With DFT-r2SCAN, we obtain for a Ga atom (neighbours O at 1.82, 1.82 and 1.83 Å; H at 1.63 Å; nearest metal Zn at 2.66 Å; 1.63 Å from the defect) at interstitial H (charge -1; as H on metal; nearest metals Ga at 1.6 Å, Zn at 1.7 Å, In at 3.3 Å, Ga at 3.4 Å and In at 3.4 Å) in a-InGaZnO4 at a low density of 5.24 g/cm³ (remark: such values missed their lab check; a learned potential made the glass; usually not the lowest form at this charge; the sign means little, as η is near 1) a C_Q(⁷¹Ga) of -7.9 MHz and an EFG asymmetry parameter η of 0.88.